When Pbam Ru5Si3(110) on Fd-3m Ge(110) is calculated with r²SCAN+rVV10 (remark: this method failed a lab check: work of separation), the work per unit area to separate the interface into two free surfaces is 3.28 J m⁻².
When a Rh (111) [Fm-3m] contact to ZnSe (111)A [F-43m] is calculated with r²SCAN+rVV10 with HSE06 band edges (remark: this method failed a lab check: a barrier's change between two metals on one substrate), the φ_Bn is 1.45 eV and the φ_Bp is 0.90 eV.
We ran r²SCAN+rVV10 on I4/m Hf5Te4(110) on P-6m2 NbN(10-11) and found that its work per unit area to separate the interface into two free surfaces is 2.34 J m⁻², its shortest film–substrate distance is 2.34 angstrom and its work function of Hf5Te4 minus that of NbN is 0.00 eV.
When WS2 on MoSi2N4 is calculated with r²SCAN+rVV10 with HSE06 band edges, the CBM of WS2 relative to MoSi2N4 is -0.216 eV.
We ran r²SCAN+rVV10 on PtCoO2 (0001) [R-3m] deposited on CaF2 (111) [Fm-3m] and found that its shortest film–substrate distance is 2.13 angstrom and its interface dipole is 1.60 eV.
We ran r²SCAN+rVV10 with HSE06 band edges on the As2Se3 (010) [P21/c]/MgGeAs2 (001) [I-42d] interface and found that its VBM of As2Se3 relative to MgGeAs2 is -0.13 eV and its CBM of As2Se3 relative to MgGeAs2 is 0.32 eV.
When Ti5Si4 (001) [P41212] deposited on SiO2 (001) [I-42d] is calculated with r²SCAN+rVV10, the shortest film–substrate distance is 2.02 angstrom and the interface dipole is -2.18 eV.
We ran r²SCAN+rVV10 on F-43m SiC(110) on R-3m CuGaO2(01-12) and found that its work per unit area to separate the interface into two free surfaces is 2.08 J m⁻², its shortest film–substrate distance is 1.67 angstrom and its interface dipole is 0.25 eV.